BaSi$_2$As$_2$ (space group P4$_2$mc) by r²SCAN+rVV10 => ΔH$_f$ -0.66 eV atom⁻¹
NaLu$_5$S$_8$ (space group C2/m) by DFT-r2SCAN => ΔH$_f$ -2.23 eV atom⁻¹
Ti$_3$Rh (space group P4/mmm) by DFT-PBE => ΔH$_f$ -0.43 eV atom⁻¹
U$_5$C$_2$PS$_2$ (space group R3m) by DFT-r2SCAN => ΔH$_f$ -1.05 eV atom⁻¹
La$_3$Ti$_2$N$_5$I$_2$ (space group I4/mmm) by DFT-r2SCAN => ΔH$_f$ -1.84 eV atom⁻¹
Tl$_3$ScF$_6$ (space group C2/m), without spin polarization by DFT-r2SCAN => ΔH$_f$ -2.87 eV atom⁻¹
tetragonal antiperovskite Mn3GeN (space group I4/mcm) by DFT-PBE => ΔH$_f$ -0.26 eV atom⁻¹
Li$_4$Mn$_3$F$_{12}$ (space group R-3) by r²SCAN+U => ΔH$_f$ -2.94 eV atom⁻¹
CaLa3Ni4O12 (space group P-42m) by DFT-r2SCAN => ΔH$_f$ -2.33 eV atom⁻¹
Rb$_2$PtAl$_2$S$_5$ (space group Imm2) by r²SCAN+rVV10 => ΔH$_f$ -1.25 eV atom⁻¹
CoPS (space group P213) by DFT-PBE => ΔH$_f$ -0.58 eV atom⁻¹
Pd$_2$PbBi (space group P-6m2) by DFT-r2SCAN => ΔH$_f$ -0.29 eV atom⁻¹
CsLiCd$_3$O$_4$ (space group Cm) by DFT-r2SCAN => ΔH$_f$ -1.34 eV atom⁻¹
MgBe$_2$O$_3$ (space group Cc) by DFT-r2SCAN => ΔH$_f$ -2.84 eV atom⁻¹
ScNi$_2$Si (space group Cmcm) by DFT-r2SCAN => ΔH$_f$ -0.73 eV atom⁻¹
Cs$_3$AcI$_6$ (space group P2$_1$/c) by DFT-PBE => ΔH$_f$ -1.60 eV atom⁻¹
CdAs$_2$O$_6$ (space group P-31m) by DFT-r2SCAN => ΔH$_f$ -1.41 eV atom⁻¹
LiMg$_2$AlO$_4$ (space group Fmmm) by DFT-r2SCAN => ΔH$_f$ -2.94 eV atom⁻¹
YAsS (space group Pnma) by DFT-r2SCAN => ΔH$_f$ -1.79 eV atom⁻¹
SrB$_2$S$_4$ (space group R-3) by DFT-r2SCAN => ΔH$_f$ -1.09 eV atom⁻¹
ScAu$_2$Cd (space group Fm-3m) by DFT-r2SCAN => ΔH$_f$ -0.64 eV atom⁻¹
VCr$_2$GeB$_4$ (space group Pmmm) by DFT-r2SCAN => ΔH$_f$ -0.34 eV atom⁻¹
CdI2-type YbI$_2$ by DFT-PBE => ΔH$_f$ -1.52 eV atom⁻¹
CuAuO$_2$ (space group Imma) by DFT-r2SCAN => ΔH$_f$ -0.38 eV atom⁻¹
TbBi2O4I (space group P4/mmm) by r²SCAN+rVV10 => ΔH$_f$ -2.16 eV atom⁻¹
Cs$_3$RbSi$_4$ (space group Cc) by DFT-r2SCAN => ΔH$_f$ -0.15 eV atom⁻¹
KCuCoSe$_2$ (space group I-4m2) by DFT-r2SCAN => ΔH$_f$ -0.66 eV atom⁻¹
La$_4$As$_3$ (space group I-43d) by DFT-r2SCAN => ΔH$_f$ -1.53 eV atom⁻¹
V$_2$BeP (space group P2$_1$/m) by DFT-r2SCAN => ΔH$_f$ -0.68 eV atom⁻¹
Tl2CuBeF6 (space group P21/m) by DFT-r2SCAN => ΔH$_f$ -2.35 eV atom⁻¹
InZrF$_6$ (space group Fm-3m) by DFT-r2SCAN => ΔH$_f$ -3.30 eV atom⁻¹
Cu2Mn5O12 (space group P-1) by DFT-PBE => ΔH$_f$ -1.41 eV atom⁻¹